Simulation summary

According to r²SCAN, OsY2B6 in Pbam, no. 55 has a volume of 11 Å³/atom.